Experiment gives SiO2 (amorphous) an electron mass of 0.5 m_e (film, tunnelling effective mass, thermally grown thin oxide, Fowler-Nordheim tunnelling). According to DFT-r2SCAN, SiO2 (Ama2, orthorhombic) (under 4 GPa) has a conduction-band effective mass of 0.52 m0.
At the MS-PBEl level, CaFeSn (P4/nmm) (remark: doubtful: it includes the strain energy of another functional's geometry) shows an E_form of -0.2 eV/atom.
At the DFT-HSE06 level, CdMgS2 (P3m1, trigonal) ((10-10)-plane biaxial strain: +2%, cell clamped out of plane) shows a computed minimum direct band gap of 2.834 eV, a harmonic average of the effective mass of holes over crystal directions of 0.598 m0, an energy difference ΔE with respect to the unstrained lattice of 7.638 meV per atom and an average in-plane stress (tensile positive) of 2.445 GPa.
According to PBEsol+DMFT, NiPt2Mn3Fe2 (Pmm2, orthorhombic) (biaxial ε_∥ = +3%, (001) plane) has a largest persistent d-electron local moment in the paramagnet of 3.318 Bohr magnetons and a maximum instantaneous local moment of a d shell of 3.539 Bohr magnetons.
At the DFT (LDA) level, AlPt4Fe3 (Pmmm, orthorhombic) shows a computed VBM–CBM gap of 0.0 eV.
At the DFT-r2SCAN level, NbZnAgO4 (I-4, tetragonal) (biaxial ε_∥ = +0.75%, (001) plane) shows an energy difference ΔE with respect to the unstrained lattice of 0.084 meV per atom and an average in-plane stress (tensile positive) of 0.217 GPa.
At the DFT-HSE06 level, Al2B4As3PSb2 (Cm, monoclinic) ([010] axis strained uniaxially by -1.5%) shows a computed VBM–CBM gap of 0.9 eV.
According to MACE-MPA-0 (machine-learned potential), TiY2CaP4 (P2/m, monoclinic) has a G_H of 51.19 GPa, a polycrystalline Young's modulus (Hill) of 126.9 GPa, a Poisson's ratio (Hill) of 0.240, a speed of sound (longitudinal, polycrystalline) of 6.243 km/s, a transverse acoustic velocity v_T in polycrystalline form of 3.653 km/s and an elastic-constant Debye temperature T_D of 436.5 K.
According to WC, Sr2MgS3 (P-3m1) has a cell volume per atom of 24 Å3/atom.
At the r2SCAN+rVV10 level, Bi3GaS3Te3 (Pm) (-1.2% biaxial strain in the (001) plane) shows a lattice constant a of 7.045 Å, a length of lattice vector b of 4.069 Å, a length of lattice vector c of 10.77 Å, a volumetric mass density of 6.609 g/cm³, a mean nearest-neighbour (NN) spacing of 2.674 Å and a minimum first-shell coordination distance d_min of Te of 2.657 Å.
According to DFT-PBEsol, W2AlCuO8 (P-3m1, trigonal) (remark: doubtful) has a harmonic average of the effective mass of holes over crystal directions of 8.594 m0.
At the DFT-HSE06 level, Cs2TeO2F4 (I4/mmm, tetragonal) (under 2 GPa) shows a length of lattice vector c of 9.793 Å and a volumetric mass density of 4.569 g/cm³.
According to DFT-r2SCAN, Si2GeC3 (Cm, monoclinic) (biaxial ε_∥ = -0.8%, (100) plane) has a lattice constant a of 31.24 Å, a length of lattice vector b of 3.103 Å, a length of lattice vector c of 5.372 Å, a volumetric mass density of 4.268 g/cm³, a mean nearest-neighbour (NN) spacing of 1.890 Å and a minimum first-shell coordination distance d_min of Ge of 1.924 Å.
According to r2SCAN+D3(BJ), Si2H2Cl4 (P2_1/c, monoclinic) has a conduction-band effective mass of 1.84 m0.
At the PET-OMat-S (machine-learned potential) level, CuPtCo2 (P4mm, tetragonal) shows a G_H of 82.13 GPa, a polycrystalline Young's modulus (Hill) of 214.6 GPa, an elastic modulus C11 of 319.6 GPa, an elastic modulus C12 of 102.5 GPa, an elastic modulus C13 of 152.9 GPa and an elastic modulus C33 of 218.7 GPa.
According to DFT-HSE06, HgSiS (P3m1, trigonal) has a computed minimum direct band gap of 1.445 eV.
At the DFT-PBEsol level, KB2AsO6 (R-3, rhombohedral) (at the lattice parameters of KB2SbO6) (remark: doubtful) shows a harmonic average of the effective mass of holes over crystal directions of 3.318 m0.
Experiment gives FeBiO3 (perovskite) a saturation moment per atom of 0.01 μB (in a saturating field, 5 K, weak ferromagnetism of canted antiferromagnet, epitaxial film, SQUID magnetometry). According to r2SCAN+rVV10, tetragonal FeBiO3 ([100] axis strained uniaxially by +1.5%) has a total magnetic moment per atom of 0.0 μ_B/atom.
According to DFT-r2SCAN, CdHg3S4 (P-43m) has a G_H of 15.16 GPa, a polycrystalline Young's modulus (Hill) of 41.90 GPa, an elastic modulus C11 of 69.82 GPa, an elastic modulus C12 of 53.73 GPa and an elastic modulus C44 of 23.14 GPa.
At the vdW-DF2 level, PbHgCu2S3Se (Cm, monoclinic) shows a DOS near E_F (about ±0.4 eV) of 0.396 states/eV per atom.
At the DFT-r2SCAN level, W7Ta (C2/m, monoclinic) shows an E_form of -0.1 eV/atom.
According to HSE12, Bi2FeY6 (P-62m, hexagonal) has a computed VBM–CBM gap of 0.0 eV.
According to vdW-DF-cx, RhB2 (Pmmn, orthorhombic) has a DOS near E_F (about ±0.2 eV) of 0.473 states/eV per atom.
According to DFT-r2SCAN, La6Co2Pd (P-31m) has an E_form of -0.1 eV/atom.
According to PET-OMat-S (machine-learned potential), Pb4CdS2Se3 (R3m) has a bulk modulus K of 50 GPa.
At the evGW0@r2SCAN level, SnK2Cl4I2 (I4/mmm, tetragonal) (at the lattice parameters of Rb2SnCl4I2) shows a computed VBM–CBM gap of 4.0 eV.
According to DFT-r2SCAN, vacancy-ordered double perovskite SnRb2Cl6 (Fm-3m, cubic) has a G_H of 8.42 GPa, a polycrystalline Young's modulus (Hill) of 21.32 GPa, an elastic modulus C11 of 23.13 GPa, an elastic modulus C12 of 11.12 GPa and an elastic modulus C44 of 10.57 GPa.
According to DFT-r2SCAN, CoIr7 (Fm-3m, cubic) has a lattice constant a of 7.641 Å, a volumetric mass density of 20.91 g/cm³ and a mean nearest-neighbour (NN) spacing of 2.701 Å.
At the DFT-PBEsol level, Au2ScYGe2 (P3m1, trigonal) shows an E_form of -0.9 eV/atom.
According to HSE12s, Ag2W2NbTa3 (Pmm2, orthorhombic) has a DOS near E_F (about ±0.2 eV) of 0.700 states/eV per atom.
At the DFT-r2SCAN level, Au3Mg4Sb (I4/mmm, tetragonal) shows a lowest Γ-point phonon frequency excluding acoustic modes (imaginary reported as negative) of 26.14 cm⁻¹.
At the DFT-HSE06 level, MoSnPtS6 (P3m1, trigonal) (remark: doubtful: it includes the strain energy of another functional's geometry) shows an E_form of -0.4 eV/atom.